DFT results

orthorhombic TaTiN2 (space group Pmma, orthorhombic) | MACE-MPA-0 (machine-learned potential) | V/N: 10 Å^3/atom